amorphous SiO_x (x = 1.75) in a supercell of composition Si₄₀O₇₀, one H2 molecule, at one cell's limiting aperture, a ring window of 8 Si and 7 O atoms, centered 2.58 Å from the closest atom of the undeformed glass, nearest contact H–O 2.63 Å / rev-vdW-DF2 on r²SCAN+rVV10 geometries (remark: not checked against measurements; the glass is a bond-switching model) / gas permeation barrier, taken as the maximum insertion energy along the easiest path through the glass with respect to the free gas: 0.14 eV / percolation barrier for diffusion through the glass, measured from the deepest site: 0.28 eV
organosilicate glass (SiCOH) with one methyl group to three Si (modelled as Si30C10O55H30), one Kr atom / PBE0-D3(BJ) on r²SCAN+rVV10 geometries (remark: not checked against measurements; the glass is a bond-switching model) / median permeation activation energy EP (5 cells, maximum along the most favorable pathway through the glass, measured from the free gas): 0.71 eV / diffusion energy barrier ΔE_diff (top of the easiest pathway through the glass, with the lowest-energy site as zero), median value for 5 cells: 1.03 eV
organosilicate glass (SiCOH) with two methyl groups to three Si (modelled as Si27C18O45H54), one triplet O2 molecule, at one cell's bottleneck, centred 1.84 Å from the nearest atom of the undisturbed glass, closest contact O to H 2.23 Å / PBE0-D3(BJ) on r²SCAN+rVV10 geometries (remark: not checked against measurements; the glass is a bond-switching model; the search can miss sites where the gas takes an electron or reacts) / gas permeation barrier, taken as the maximum insertion energy along the easiest path through the glass with respect to the free gas: 0.42 eV / percolation barrier for diffusion through the glass, measured from the deepest site: 0.56 eV
Si₂₈B₆P₄O₇₅ glass (a borophosphosilicate with Si, B and P in the atomic proportions 14:3:2), one Cl2 molecule, at one cell's bottleneck, in a ring of 5 Si, 1 B, 1 P and 7 O atoms, centred 2.19 Å from the nearest atom of the undisturbed glass, closest contact Cl to B 2.56 Å / r²SCAN on r²SCAN+rVV10 geometries (remark: not checked against measurements; the glass is a bond-switching model) / gas permeation barrier, taken as the maximum insertion energy along the easiest path through the glass with respect to the free gas: 1.66 eV / percolation barrier for diffusion through the glass, measured from the deepest site: 1.65 eV
vitreous Nb₂O₅, one He atom, at one cell's limiting aperture, a ring window of 5 Nb and 5 O atoms, centered 2.15 Å from the closest atom of the undeformed glass, nearest contact He–O 2.26 Å / PBE0-D3(BJ) on r²SCAN+rVV10 geometries (remark: not checked against measurements; a learned potential made the glass) / gas permeation barrier, taken as the maximum insertion energy along the easiest path through the glass with respect to the free gas: 0.35 eV / percolation barrier for diffusion through the glass, measured from the deepest site: 0.37 eV
low-k organosilicate glass (SiCOH) with a 1:1 CH3:Si ratio (Si₂₂C₂₂O₃₃H₆₆ supercell), one Xe atom, diffusion bottleneck in a single cell, its center 0.87 Å from the closest atom of the guest-free glass, closest contact d(Xe–H) = 2.90 Å / PBE0-D3(BJ) on r²SCAN+rVV10 geometries (remark: not checked against measurements; the glass is a bond-switching model; a lower path may be missing) / gas permeation barrier, taken as the maximum insertion energy along the easiest path through the glass with respect to the free gas: 0.46 eV / percolation barrier for diffusion through the glass, measured from the deepest site: 0.78 eV
vitreous HfSiO₄, one triplet O2 molecule, bottleneck of a single cell, ring of 2 Hf + 6 Si + 8 O, center 1.45 Å from nearest unperturbed host atom, min. contact O–O 2.42 Å / rev-vdW-DF2 on r²SCAN+rVV10 geometries (remark: not checked against measurements; a learned potential made the glass; bonds of the glass change; the search can miss sites where the gas takes an electron or reacts) / gas permeation barrier, taken as the maximum insertion energy along the easiest path through the glass with respect to the free gas: 0.82 eV / percolation barrier for diffusion through the glass, measured from the deepest site: 1.09 eV
amorphous SiOCN with 11 at.% H (Si₄₀O₄₀N₁₈C₁₀H₁₄ model), one Ne atom / rev-vdW-DF2 on r²SCAN+rVV10 geometries (remark: not checked against measurements; the glass is a bond-switching model; in some cells the top is approximate, as no saddle converged) / median permeation activation energy EP (5 cells, maximum along the most favorable pathway through the glass, measured from the free gas): 0.43 eV / diffusion energy barrier ΔE_diff (top of the easiest pathway through the glass, with the lowest-energy site as zero), median value for 5 cells: 0.54 eV
amorphous SiO2, one He atom, at one cell's bottleneck, in a ring of 9 Si and 9 O atoms, centred 2.24 Å from the nearest atom of the undisturbed glass, closest contact He to O 2.34 Å / PBE0-D3(BJ) on r²SCAN+rVV10 geometries (remark: not checked against measurements; a learned potential made the glass) / gas permeation barrier, taken as the maximum insertion energy along the easiest path through the glass with respect to the free gas: 0.19 eV / percolation barrier for diffusion through the glass, measured from the deepest site: 0.23 eV
vitreous Si₂N₂O, one Ar atom, in the bottleneck ring (5 Si, 4 N, 1 O) of one supercell, centered 2.05 Å from the nearest atom of the undistorted network, nearest contact 2.43 Å (Ar–Si) / rev-vdW-DF2 on r²SCAN+rVV10 geometries (remark: not checked against measurements; a learned potential made the glass) / gas permeation barrier, taken as the maximum insertion energy along the easiest path through the glass with respect to the free gas: 4.67 eV / percolation barrier for diffusion through the glass, measured from the deepest site: 4.06 eV
phosphosilicate glass with one P to eight Si (modelled as Si32P4O74), one N2 molecule / PBE0-D3(BJ) on r²SCAN+rVV10 geometries (remark: not checked against measurements; the glass is a bond-switching model) / median permeation activation energy EP (5 cells, maximum along the most favorable pathway through the glass, measured from the free gas): 0.85 eV / diffusion energy barrier ΔE_diff (top of the easiest pathway through the glass, with the lowest-energy site as zero), median value for 5 cells: 1.13 eV
vitreous Si₄O₅N₂, one H2O molecule, at one cell's bottleneck, in a ring of 9 Si, 2 N and 7 O atoms, centred 2.12 Å from the nearest atom of the undisturbed glass, closest contact O to Si 2.03 Å / rev-vdW-DF2 on r²SCAN+rVV10 geometries (remark: not checked against measurements; a learned potential made the glass; for the intact gas, which may also react with the glass; a lower path may be missing; the top is approximate, as no saddle converged) / gas permeation barrier, taken as the maximum insertion energy along the easiest path through the glass with respect to the free gas: 0.12 eV / percolation barrier for diffusion through the glass, measured from the deepest site: 1.13 eV
SiCO glass without hydrogen (carbon content 9 at.%, represented by Si₄₂C₁₀O₆₄), one NH3 molecule / PBE0-D3(BJ) on r²SCAN+rVV10 geometries (remark: not checked against measurements; the glass is a bond-switching model; for the intact gas, which may also react with the glass; in some cells a lower path may be missing) / median permeation activation energy EP (5 cells, maximum along the most favorable pathway through the glass, measured from the free gas): 0.26 eV / diffusion energy barrier ΔE_diff (top of the easiest pathway through the glass, with the lowest-energy site as zero), median value for 5 cells: 1.53 eV
hydrogenated amorphous carbon (a-C:H) with 36% H (modelled as C96H54), one CH4 molecule, at one cell's bottleneck, in a ring of 17 C atoms, centred 1.57 Å from the nearest atom of the undisturbed glass, closest contact H to H 1.51 Å / r²SCAN+rVV10 (remark: not checked against measurements; the glass is a bond-switching model; a lower path may be missing) / gas permeation barrier, taken as the maximum insertion energy along the easiest path through the glass with respect to the free gas: 2.87 eV / percolation barrier for diffusion through the glass, measured from the deepest site: 2.88 eV / ΔZPE (permeation barrier): 0.17 eV
a-Si:H (10% H, H₁₂Si₁₀₈ cell), one Ne atom, bottleneck in one amorphous cell, ringed by 16 Si atoms, centred 1.38 Å from the closest atom of the unperturbed matrix, shortest contact d(Ne–H) = 2.00 Å / r²SCAN on r²SCAN+rVV10 geometries (remark: not checked against measurements; a learned potential made the glass) / gas permeation barrier, taken as the maximum insertion energy along the easiest path through the glass with respect to the free gas: 1.03 eV / percolation barrier for diffusion through the glass, measured from the deepest site: 0.98 eV
vitreous ZrO₂, one N2 molecule, at one cell's limiting aperture, a ring window of 4 Zr and 4 O atoms, centered 1.52 Å from the closest atom of the undeformed glass, nearest contact N–O 2.05 Å / PBE0-D3(BJ) on r²SCAN+rVV10 geometries (remark: not checked against measurements; a learned potential made the glass; for the intact gas, which may also react with the glass; a lower path may be missing) / gas permeation barrier, taken as the maximum insertion energy along the easiest path through the glass with respect to the free gas: 5.00 eV / percolation barrier for diffusion through the glass, measured from the deepest site: 3.62 eV
hydrogenated amorphous SiCN with 21 atomic percent hydrogen (simulated as Si₄₆N₃₂C₂₆H₂₈), one Ne atom, bottleneck in one cell, ring of 9 Si + 4 C + 5 N, center 1.45 Å from the closest atom of the pristine glass, closest contact d(Ne–H) = 1.82 Å / PBE0-D3(BJ) on r²SCAN+rVV10 geometries (remark: not checked against measurements; the glass is a bond-switching model) / gas permeation barrier, taken as the maximum insertion energy along the easiest path through the glass with respect to the free gas: 1.03 eV / percolation barrier for diffusion through the glass, measured from the deepest site: 1.05 eV
hydrogenated amorphous SiCN with 39 atomic percent hydrogen (simulated as Si₃₆N₂₂C₂₈H₅₄), one H2 molecule, closest guest–host pair H···H at 1.90 Å, in one cell's bottleneck centred 2.11 Å from the nearest atom of the glass without the guest / r²SCAN on r²SCAN+rVV10 geometries (remark: not checked against measurements; the glass is a bond-switching model; what the saddle joins is unconfirmed; the top is approximate, as no saddle converged) / gas permeation barrier, taken as the maximum insertion energy along the easiest path through the glass with respect to the free gas: 0.16 eV / percolation barrier for diffusion through the glass, measured from the deepest site: 0.17 eV
a-BN with sp² hybridization, one Kr atom / r²SCAN+rVV10 (remark: not checked against measurements; the glass is a bond-switching model) / median permeation activation energy EP (5 cells, maximum along the most favorable pathway through the glass, measured from the free gas): 4.69 eV / activation energy for permeation with ZPE correction (peak of the most favourable route through the glass, measured from the free gas, median across 5 cells): 4.71 eV / diffusion energy barrier ΔE_diff (top of the easiest pathway through the glass, with the lowest-energy site as zero), median value for 5 cells: 4.96 eV / ZPE-corrected Ea for diffusion (energy maximum on the lowest-barrier route through the amorphous solid, relative to the deepest site, median of 5 cells): 4.97 eV
amorphous Ta2O5, one He atom, at one cell's bottleneck, in a ring of 5 Ta and 5 O atoms, centred 1.8 Å from the nearest atom of the undisturbed glass, closest contact He to O 2.06 Å / PBE0-D3(BJ) on r²SCAN+rVV10 geometries (remark: not checked against measurements; a learned potential made the glass; the barrier is only a lower bound for its path) / gas permeation barrier, taken as the maximum insertion energy along the easiest path through the glass with respect to the free gas: 1.12 eV / percolation barrier for diffusion through the glass, measured from the deepest site: 1.08 eV
OSG network (SiCOH) of composition Si₃₂C₁₆O₄₈H₃₂ whose bridging units are 25% CH₂, one CO2 molecule, single-cell bottleneck, ring: 7 Si + 7 O, centre to nearest atom of unperturbed glass: 2.45 Å, shortest contact: O–H 2.58 Å / rev-vdW-DF2 on r²SCAN+rVV10 geometries (remark: not checked against measurements; the glass is a bond-switching model) / gas permeation barrier, taken as the maximum insertion energy along the easiest path through the glass with respect to the free gas: 0.25 eV / percolation barrier for diffusion through the glass, measured from the deepest site: 0.64 eV
amorphous SiO₂ with one OH group per six Si atoms (Si₃₆O₇₅H₆ model), one CO2 molecule, at one cell's limiting aperture, a ring window of 10 Si and 10 O atoms, centered 2.44 Å from the closest atom of the undeformed glass, nearest contact C–O 2.59 Å / r²SCAN+rVV10 (remark: not checked against measurements; the glass is a bond-switching model) / gas permeation barrier, taken as the maximum insertion energy along the easiest path through the glass with respect to the free gas: 0.19 eV / percolation barrier for diffusion through the glass, measured from the deepest site: 0.72 eV / ΔZPE (permeation barrier): 0.04 eV
amorphous Ga2O3, one H2 molecule, at one cell's bottleneck, in a ring of 5 Ga and 5 O atoms, centred 1.68 Å from the nearest atom of the undisturbed glass, closest contact H to O 1.93 Å / PBE0-D3(BJ) on r²SCAN+rVV10 geometries (remark: not checked against measurements; a learned potential made the glass; bonds of the glass change; for the intact gas, which may also react with the glass) / gas permeation barrier, taken as the maximum insertion energy along the easiest path through the glass with respect to the free gas: 1.97 eV / percolation barrier for diffusion through the glass, measured from the deepest site: 1.94 eV
amorphous SiBCN with 8 at.% H (Si₂₈B₂₄N₅₄C₈H₁₀ model), one HF molecule / rev-vdW-DF2 on r²SCAN+rVV10 geometries (remark: not checked against measurements; the glass is a bond-switching model; for the intact gas, which may also react with the glass; may be too low, as a cell with no path isn't counted; in some cells the gas reacts beyond the saddle) / median permeation activation energy EP (3 cells, maximum along the most favorable pathway through the glass, measured from the free gas): -0.07 eV / diffusion energy barrier ΔE_diff (top of the easiest pathway through the glass, with the lowest-energy site as zero), median value for 3 cells: 0.75 eV
amorphous Si3N4, one Ar atom, at one cell's bottleneck, in a ring of 5 Si and 5 N atoms, centred 2.03 Å from the nearest atom of the undisturbed glass, closest contact Ar to Si 2.40 Å / r²SCAN+rVV10 (remark: not checked against measurements; a learned potential made the glass; bonds of the glass change) / gas permeation barrier, taken as the maximum insertion energy along the easiest path through the glass with respect to the free gas: 6.76 eV / percolation barrier for diffusion through the glass, measured from the deepest site: 5.83 eV / ΔZPE (permeation barrier): 0.04 eV
amorphous Al3O3N, one He atom, at one cell's bottleneck, in a ring of 5 Al, 1 N and 4 O atoms, centred 1.67 Å from the nearest atom of the undisturbed glass, closest contact He to O 2.00 Å / r²SCAN on r²SCAN+rVV10 geometries (remark: not checked against measurements; a learned potential made the glass) / gas permeation barrier, taken as the maximum insertion energy along the easiest path through the glass with respect to the free gas: 1.79 eV / percolation barrier for diffusion through the glass, measured from the deepest site: 1.63 eV
vitreous Al₂SiO₅, one H2 molecule, one amorphous cell, at its Al2Si3O5 ring bottleneck, nearest atom 1.64 Å from the center in the gas-free matrix, minimum penetrant–matrix distance H–O 2.00 Å / rev-vdW-DF2 on r²SCAN+rVV10 geometries (remark: not checked against measurements; a learned potential made the glass) / gas permeation barrier, taken as the maximum insertion energy along the easiest path through the glass with respect to the free gas: 1.33 eV / percolation barrier for diffusion through the glass, measured from the deepest site: 1.25 eV
a-SiC:H (42 at.% H, Si₄₀C₄₄H₆₀), one HF molecule / r²SCAN on r²SCAN+rVV10 geometries (remark: not checked against measurements; the glass is a bond-switching model) / median permeation activation energy EP (5 cells, maximum along the most favorable pathway through the glass, measured from the free gas): 0.83 eV / diffusion energy barrier ΔE_diff (top of the easiest pathway through the glass, with the lowest-energy site as zero), median value for 5 cells: 1.08 eV
vitreous HfO₂, one N2 molecule, at one cell's limiting aperture, a ring window of 5 Hf and 5 O atoms, centered 1.69 Å from the closest atom of the undeformed glass, nearest contact N–O 2.11 Å / r²SCAN+rVV10 (remark: not checked against measurements; a learned potential made the glass; bonds of the glass change; for the intact gas, which may also react with the glass; a lower path may be missing) / gas permeation barrier, taken as the maximum insertion energy along the easiest path through the glass with respect to the free gas: 4.73 eV / percolation barrier for diffusion through the glass, measured from the deepest site: 2.87 eV / ΔZPE (permeation barrier): 0.08 eV